DFT results

Formula & Space group & System & Method & E$_{strained}$ − E$_{unstrained}$ [meV atom⁻¹] & Average in-plane stress (tensile positive) [GPa] \\
\hline
Mo4SSeTe6 & P3m1 & under biaxial strain of -1.6% in the (0001) plane & r2SCAN+rVV10 & 7.126 & -2.939 \\